With HISS, we obtain for the Al4GaFe7 (10-10) surface [P-3m1, #164] (7.0 Å thin film) (remark: doubtful: the cells may differ in a second way, such as a distortion that only some of them made, so their differences needn't come from the stated change) a vacuum work function of 4.2 eV.
With DFT (r2SCAN), we obtain for a film, in (110) orientation, of InPtY2 (roughly 10 angstroms thick, using the ordered phase's crystallographic axes, outermost indium atoms replaced by aluminum) a vacuum work function of 3.3 eV.
Calculations on the (010) surface of Hf3WC4 [C2/m] (8.0 Å film) with DFT (r2SCAN) yield a vacuum work function of 3.4 eV.
With HSEsol, we obtain for the (110) surface of GaGe2Bi [I-42d] (6.4 Å film) (remark: doubtful) a vacuum work function of 4.6 eV.
With hybrid DFT (HSE06), we obtain for the NiPdY4 (001) surface [C2/c, #15] (10.2 Å thin film) a vacuum work function of 3.0 eV.
Calculations on the (001) surface of TiV5W6 [Immm] (19.5 Å film) with r2SCAN+SOC yield a vacuum work function of 4.9 eV.
With DFT (LDA), we obtain for the Sc4SiSe3 (100) surface [I4/mmm, #139] (13.5 Å thin film) a vacuum work function of 3.7 eV.
With hybrid DFT (HSE06), we obtain for the (10-10) surface of Mg2FeGa3 [P63/mmc] (9.0 Å film) (remark: doubtful) a vacuum work function of 3.8 eV.
Calculations on the (11-20) surface of Ni2CuAl2 [P3m1] (7.9 Å film) with r2SCAN+rVV10 yield a vacuum work function of 4.7 eV.
Calculations on a (101) film of W2Cr (about 12 Å thick ({310} on the underlying cubic axes)) with HISS yield a vacuum work function of 3.7 eV.
Calculations on the (11-20) surface of PdAuNiSn2 [P3m1] (8.7 Å film) with vdW-DF3-opt1 yield a vacuum work function of 4.7 eV.
With DFT (r2SCAN), we obtain for a neutral Pt-on-Nb antisite (site 2 of 2) in a sheet of PtSnNb2S8 (36-atom cell) a vacuum work function of 5.8 eV.
With DFT (r2SCAN), we obtain for the NbTe4 (100) surface [P4/mcc, #124] (6.5 Å thin film) (remark: doubtful) a vacuum work function of 4.7 eV.
With DFT (r2SCAN), we obtain for the Ni5Pt2Fe3 (110) surface [P4/mmm, #123] (5.5 Å thin film) a vacuum work function of 4.8 eV.
With hybrid DFT (HSE06), we obtain for the CoFe3Mn (010) surface [Cm, #8] (7.9 Å thin film) (remark: doubtful) a vacuum work function of 4.8 eV.
Calculations on a 2D slab of Ni2AsSe2 [P6_3/mmc, #194] (number of layers: 4) with DFT (r2SCAN) yield a vacuum work function of 5.4 eV.
With DFT-PBEsol, we obtain for the AlIrLa (010) surface [Pnma, #62] (4.2 Å thin film) a vacuum work function of 2.4 eV.
Calculations on the Ni2PtSi4 (11-20) surface [R-3m, #166] (5.5 Å thin film) with hybrid DFT (HSE06) yield a vacuum work function of 5.0 eV.
With DFT (r2SCAN), we obtain for the Ga2Zn3Ag2 (100) surface [C2/m, #12] (8.6 Å thin film) a vacuum work function of 4.3 eV.
With DFT (r2SCAN), we obtain for the NbSiSb (101) surface [P4/nmm, #129] (9.9 Å thin film) a vacuum work function of 4.8 eV.
With HSEsol, we obtain for the GaPtV (110) surface [I4mm, #107] (5.9 Å thin film) a vacuum work function of 4.4 eV.
Calculations on the Al2Ru3W (101) surface [P4/mmm, #123] (11.4 Å thin film) with DFT (r2SCAN) yield a vacuum work function of 4.2 eV.
With DFT (r2SCAN), we obtain for the AlRh5Ti4 (101) surface [P4/mmm, #123] (5.7 Å thin film) a vacuum work function of 4.0 eV.
With WC, we obtain for the BiSn2Ga2 (100) surface [I4/mmm, #139] (7.7 Å thin film) a vacuum work function of 4.0 eV.
Calculations on the Ni4CaGe6 (001) surface [I-42m, #121] (13.1 Å thin film) with DFT (r2SCAN) yield a vacuum work function of 4.4 eV.
With r2SCAN+SOC, we obtain for the Sn2Pd2Y (100) surface [P4/nmm, #129] (8.8 Å thin film) a vacuum work function of 4.4 eV.
Calculations on the Fe4YSi2 (100) surface [P4_2/mnm, #136] (3.5 Å thin film) with MS-B86bl yield a vacuum work function of 4.3 eV.
With DFT (r2SCAN), we obtain for the Heusler SnPd2Hf (110) surface [Fm-3m, #225] (9.2 Å thin film) a vacuum work function of 4.3 eV.
With r2SCAN+SOC, we obtain for the BiInAg (110) surface [F-43m, #216] (4.8 Å thin film) (remark: doubtful) a vacuum work function of 4.1 eV.
Calculations on the CuAgLa (001) surface [C2/m, #12] (11.5 Å thin film) with WC yield a vacuum work function of 3.3 eV.
With DFT (r2SCAN), we obtain for the (10-10) surface of LaMn3Ge2 [P63/mmc] (3.5 Å film) a vacuum work function of 3.9 eV.
With DFT (LDA), we obtain for the TiMgN2 (10-10) surface [R-3m, #166] (6.1 Å thin film) a vacuum work function of 4.5 eV.